K3P6N11 (P4132), Ag on K's site, site 4a at 0.38 0.38 0.38
functional: r2SCAN with HSE06 band edges
number of unpaired electrons in the +1 charge state: 1
number of unpaired electrons in the 0 charge state: 0.00
number of unpaired electrons in the -1 charge state: 1
number of unpaired electrons in the -2 charge state: 0.00

stannite Cu2GeS4Zn, antimony replacing germanium (SbGe)
functional: r2SCAN with HSE06 band edges
number of unpaired electrons in the +1 charge state: 0.00
number of unpaired electrons in the 0 charge state: 1
number of unpaired electrons in the -1 charge state: 0.00

Ba2TiS4 (barium titanium sulfide) (P21/m), niobium replacing titanium (NbTi)
functional: r2SCAN+rVV10 with HSE06 band edges
remark: further charges may be stable
number of unpaired electrons in the +1 charge state: 0.00
number of unpaired electrons in the 0 charge state: 1

ordered Ge0.5Si0.5O2 (P3121), vanadium replacing germanium
functional: r2SCAN with HSE06 band edges
number of unpaired electrons in the +1 charge state: 0.00
number of unpaired electrons in the 0 charge state: 1
number of unpaired electrons in the -1 charge state: 2

ordered inverse spinel O4TiZn2, aluminum replacing titanium (AlTi)
functional: r2SCAN with HSE06 band edges
number of unpaired electrons in the +1 charge state: 0.00
number of unpaired electrons in the 0 charge state: 1
number of unpaired electrons in the -1 charge state: 0.00

CsRb2CdH5 (cesium rubidium cadmium hydride) (I4/mcm), interstitial rubidium (Rb_i)
functional: r2SCAN with HSE06 band edges
number of unpaired electrons in the +1 charge state: 0.00
number of unpaired electrons in the 0 charge state: 1

N6OP4 (Pnnm), carbon replacing oxygen (CO)
functional: r2SCAN with HSE06 band edges
number of unpaired electrons in the +1 charge state: 1
number of unpaired electrons in the 0 charge state: 2
number of unpaired electrons in the -1 charge state: 1
number of unpaired electrons in the -2 charge state: 0.00

Ge2O6Ti (C2/c), vanadium replacing titanium
functional: r2SCAN with HSE06 band edges
remark: further charges may be stable
number of unpaired electrons in the +1 charge state: 0.00
number of unpaired electrons in the 0 charge state: 1
number of unpaired electrons in the -1 charge state: 2

P4SiSnZn2 (I-4), antisite tin on the zinc sublattice (SnZn), on the 2a site, fractional coordinates 0, 0, 0
functional: r2SCAN with HSE06 band edges
number of unpaired electrons in the +2 charge state: 0.00
number of unpaired electrons in the +1 charge state: 1
number of unpaired electrons in the 0 charge state: 0.00

rhombohedral perovskite GaLaO3, antisite lanthanum on the gallium sublattice (LaGa)
functional: r2SCAN with HSE06 band edges
number of unpaired electrons in the +2 charge state: 0.00
number of unpaired electrons in the +1 charge state: 1
number of unpaired electrons in the 0 charge state: 0.00
number of unpaired electrons in the -1 charge state: 1

ordered Mg0.2Cd0.8S (I-4), interstitial sulfur (S_i)
functional: r2SCAN+rVV10 with HSE06 band edges
number of unpaired electrons in the +2 charge state: 0.00
number of unpaired electrons in the +1 charge state: 1
number of unpaired electrons in the 0 charge state: 0.00

3C-SiC (F-43m), Si on C's site
functional: r2SCAN with HSE06 band edges
number of unpaired electrons in the +1 charge state: 1
number of unpaired electrons in the 0 charge state: 0.00

GeO4Sr2 (Fddd), lanthanum replacing strontium (LaSr)
functional: r2SCAN with HSE06 band edges
number of unpaired electrons in the +1 charge state: 0.00
number of unpaired electrons in the 0 charge state: 1
number of unpaired electrons in the -1 charge state: 0.00

AsOSbSr4 (I4mm), strontium vacancy (VSr), crystallographic site 4b, atomic coordinates (0, 0.5, 0.16)
functional: r2SCAN+rVV10 with HSE06 band edges
remark: further charges may be stable
number of unpaired electrons in the -1 charge state: 1
number of unpaired electrons in the -2 charge state: 0.00

AsSe2 (C2), Sb on Se's site, site 4c at 0.03 0.28 0.93
functional: r2SCAN+rVV10 with HSE06 band edges
number of unpaired electrons in the +1 charge state: 0.00
number of unpaired electrons in the 0 charge state: 1
number of unpaired electrons in the -1 charge state: 0.00

YMoB4 (Pbam), Y vacancy
functional: r2SCAN with HSE06 band edges
remark: further charges may be stable
number of unpaired electrons in the -2 charge state: 1
number of unpaired electrons in the -3 charge state: 0.00